Calculated properties

DFT (r2SCAN) gives hexagonal In₁₂Pt₇Sr₂ [P6̄, hexagonal] a mean atoms-in-molecules (AIM) basin volume for Sr of 19.6 Å³, a mean atoms-in-molecules (AIM) basin volume for Pt of 26.4 Å³ and a mean atoms-in-molecules (AIM) basin volume for In of 19.3 Å³. r2SCAN+rVV10 gives Rb3Sn4Br12 [Im-3] a mean atoms-in-molecules (AIM) basin volume for Rb of 31.8 Å³, a mean atoms-in-molecules (AIM) basin volume for Sn of 21.1 Å³ and a mean atoms-in-molecules (AIM) basin volume for Br of 41.1 Å³. DFT (r2SCAN) gives orthorhombic Ga₃Hf₄Pt [Pmm2, orthorhombic] a mean atoms-in-molecules (AIM) basin volume for Hf of 15.4 Å³, a mean atoms-in-molecules (AIM) basin volume for Pt of 26.0 Å³ and a mean atoms-in-molecules (AIM) basin volume for Ga of 20.6 Å³. r2SCAN+rVV10 gives triclinic C₁₀H₁₇Cl₅ORuS₂ [P1̄, triclinic] a mean atoms-in-molecules (AIM) basin volume for Ru of 13.5 Å³, a mean atoms-in-molecules (AIM) basin volume for H of 6.2 Å³, a mean atoms-in-molecules (AIM) basin volume for C of 8.8 Å³, a mean atoms-in-molecules (AIM) basin volume for O of 19.2 Å³, a mean atoms-in-molecules (AIM) basin volume for S of 17.6 Å³ and a mean atoms-in-molecules (AIM) basin volume for Cl of 30.1 Å³. DFT (r2SCAN) predicts that Ca2NiPdSn4 [Amm2] has a mean atoms-in-molecules (AIM) basin volume for Ca of 14.5 Å³, a mean atoms-in-molecules (AIM) basin volume for Ni of 17.6 Å³, a mean atoms-in-molecules (AIM) basin volume for Pd of 22.9 Å³ and a mean atoms-in-molecules (AIM) basin volume for Sn of 27.6 Å³. DFT (r2SCAN) gives triclinic Mg₁₃Pt₂ [P1̄, triclinic] a mean atoms-in-molecules (AIM) basin volume for Mg of 15.0 Å³ and a mean atoms-in-molecules (AIM) basin volume for Pt of 61.3 Å³. r2SCAN+rVV10 predicts that BaLuAgTe3 [Cmcm] has a mean atoms-in-molecules (AIM) basin volume for Ag of 21.6 Å³, a mean atoms-in-molecules (AIM) basin volume for Ba of 28.1 Å³, a mean atoms-in-molecules (AIM) basin volume for Lu of 16.0 Å³ and a mean atoms-in-molecules (AIM) basin volume for Te of 40.7 Å³. r2SCAN+rVV10 predicts that CuIn2AsSe2 [I-4m2] has a mean atoms-in-molecules (AIM) basin volume for Cu of 15.7 Å³, a mean atoms-in-molecules (AIM) basin volume for In of 22.1 Å³, a mean atoms-in-molecules (AIM) basin volume for As of 32.0 Å³ and a mean atoms-in-molecules (AIM) basin volume for Se of 30.6 Å³. r2SCAN+U predicts that wolframite-type ferrous tungstate has a mean atoms-in-molecules (AIM) basin volume for Fe of 9.4 Å³, a mean atoms-in-molecules (AIM) basin volume for W of 8.8 Å³ and a mean atoms-in-molecules (AIM) basin volume for O of 12.4 Å³. r2SCAN+rVV10 gives monoclinic KPaRb₂S₄ [P2/m, monoclinic] a mean atoms-in-molecules (AIM) basin volume for Rb of 29.3 Å³, a mean atoms-in-molecules (AIM) basin volume for K of 20.2 Å³, a mean atoms-in-molecules (AIM) basin volume for Pa of 19.4 Å³ and a mean atoms-in-molecules (AIM) basin volume for S of 35.2 Å³. DFT (r2SCAN) gives tetragonal CoErGa₅ [P4/mmm, tetragonal] a mean atoms-in-molecules (AIM) basin volume for Er of 15.0 Å³, a mean atoms-in-molecules (AIM) basin volume for Co of 13.8 Å³ and a mean atoms-in-molecules (AIM) basin volume for Ga of 17.5 Å³. DFT (r2SCAN) gives orthorhombic BCaIr [Cmce, orthorhombic] a mean atoms-in-molecules (AIM) basin volume for Ca of 14.1 Å³, a mean atoms-in-molecules (AIM) basin volume for Ir of 28.3 Å³ and a mean atoms-in-molecules (AIM) basin volume for B of 11.5 Å³. DFT (r2SCAN) gives hexagonal AlCaPt₂ [P6₃/mmc, hexagonal] a mean atoms-in-molecules (AIM) basin volume for Ca of 13.0 Å³, a mean atoms-in-molecules (AIM) basin volume for Pt of 28.2 Å³ and a mean atoms-in-molecules (AIM) basin volume for Al of 7.6 Å³. DFT (r2SCAN) gives tetragonal CrMoRh₂ [I4/mmm, tetragonal] a mean atoms-in-molecules (AIM) basin volume for Mo of 13.7 Å³, a mean atoms-in-molecules (AIM) basin volume for Cr of 10.2 Å³ and a mean atoms-in-molecules (AIM) basin volume for Rh of 15.9 Å³. DFT (r2SCAN) gives monoclinic B₃PdPt₅ [C2/m, monoclinic] a mean atoms-in-molecules (AIM) basin volume for Pd of 15.3 Å³, a mean atoms-in-molecules (AIM) basin volume for Pt of 17.5 Å³ and a mean atoms-in-molecules (AIM) basin volume for B of 5.6 Å³. r2SCAN+rVV10 predicts that V2MoTe6 [C2/m] has a mean atoms-in-molecules (AIM) basin volume for V of 11.3 Å³, a mean atoms-in-molecules (AIM) basin volume for Mo of 16.5 Å³ and a mean atoms-in-molecules (AIM) basin volume for Te of 32.0 Å³.